Computed values

F/a-HfO2 at 6.7 F atoms nm⁻², C atom (bonded to O and Mo; one of 6 alike) of intact adsorbed Mo(CO)6, coverage 0.84 per nm² by HSE06 ΔSCF on r2SCAN+rVV10 geometries (remark: its lab check passed, but had no case like this; one small patch, and a learned potential made the glass; the surface is metastable, as it has a lower form) -> BE(C 1s) relative to E_vac of the surface prior to adsorption (single-line experimental calibration) 293.77 eV
amorphous SiO2 with a surface OH density of 4.1 nm⁻², C atom (in a molecule with no bond to the surface; bonded to 3 H and Si; one of 2 alike) of intact adsorbed SiMe2Cl2, coverage 0.69 per nm² by PBEsol ΔSCF on r2SCAN+rVV10 geometries (remark: its lab check passed, but had no case like this; one small patch, and a learned potential made the glass; the surface is metastable, as it has a lower form) -> BE(C 1s) relative to E_vac of the surface prior to adsorption (single-line experimental calibration) 289.94 eV